Computed values

Q: What does r²SCAN give for a neutral In vacancy (site 2 of 8) in monoclinic In₈N₅P₃ in Pm (32-atom supercell) (remark: doubtful: a label or description may not fit the structure that was computed)?
A: The DOS within ~0.4 eV of E_F is 0.136 states/eV per atom.

Q: What does BEEF-vdW give for HfGa3 in Fmmm?
A: The DOS within ~0.4 eV of E_F is 0.299 states/eV per atom.

Task: estimate the GGA-PBEsol result for a Zn substitutional on Si in monoclinic Cu₃Si in C2/m (1/8 substitution).
Answer: DOS within ~0.4 eV of E_F 0.295 states/eV per atom

Task: estimate the GGA-PBEsol result for a neutral As vacancy (site 2 of 2) in monoclinic HfSc₂Ca₃As₆ in C2/m (36-atom supercell).
Answer: DOS within ~0.4 eV of E_F 0.302 states/eV per atom

Task: estimate the r²SCAN+SOC result for a W substitutional on vanadium in tetragonal Rh₆VZr in P4/mmm (1/4 substitution).
Answer: DOS within ~0.4 eV of E_F 0.684 states/eV per atom

Task: estimate the r²SCAN result for a neutral Au-on-Sc antisite (site 2 of 2) in hexagonal GaAuSc in P6̄m2 (36-atom supercell).
Answer: DOS within ~0.4 eV of E_F 0.441 states/eV per atom

Q: What does r²SCAN give for a neutral Hf vacancy in HfCo2Al in Fm-3m (32-atom cell)?
A: The DOS within ~0.4 eV of E_F is 0.611 states/eV per atom, the degree of spin polarisation around E_F is 5.31 %, the M_tot per cell is 9.987 Bohr magnetons and the maximum spin magnetic moment on a single atom is 1.005 Bohr magnetons.

Task: estimate the OFR2 result for a neutral Ag vacancy in tetragonal Al₆AgSr in P4/mmm (32-atom supercell).
Answer: DOS within ~0.4 eV of E_F 0.295 states/eV per atom

Task: estimate the r²SCAN result for a neutral Ta vacancy (6-fold site) in Ta2WN3 in P3 (36-atom cell).
Answer: DOS within ~0.4 eV of E_F 0.199 states/eV per atom

Q: What does GGA-PBEsol give for a Cu substitutional on Al in NiAs-type AlAs (x_Cu = 16.7%)?
A: The DOS within ~0.4 eV of E_F is 0.379 states/eV per atom.

Task: estimate the HSE result for rhombohedral CoV₃Ta₂ in R3̄m.
Answer: DOS within ~0.4 eV of E_F 0.777 states/eV per atom

Q: What does LDA give for hexagonal Zn₃Zr in P6₃/mmc?
A: The DOS within ~0.4 eV of E_F is 0.404 states/eV per atom.